Calculated properties

According to HSE06, Ge at the Si position neighboring B at the Si position in 4H-CSi (4H polytype, charge 0, spin 1/2, on the hexagonal site of Si and the hexagonal site of Si, about C1 symmetry, nucleus: Si with 4 C at 1.86 to 1.90 Å, 1.86 Å from the atom with the most spin) (remark: the isotropic part lacks core polarization) has a ²⁹Si A-tensor principal component of least magnitude of 27.3 MHz, a ²⁹Si principal hyperfine coupling constant (intermediate in magnitude) of 28.6 MHz and a ²⁹Si HF tensor principal value A$_{ii}$ (largest in magnitude) of 30.2 MHz.

At the HSE06 level, Sb at a substitutional site neighboring Au at a substitutional site in Si (charge +1, spin 1/2, about Cs symmetry, nucleus: Si with 3 Si at 2.31 to 2.40 Å and 1 Au at 2.41 Å, 4.02 Å from the atom with the most spin, mean of 2 alike) (remark: the ground state is unsure; the isotropic part lacks core polarization) shows a ²⁹Si A-tensor principal component of least magnitude of -3.15 MHz, a ²⁹Si principal hyperfine coupling constant (intermediate in magnitude) of -4.57 MHz and a ²⁹Si HF tensor principal value A$_{ii}$ (largest in magnitude) of -23.8 MHz.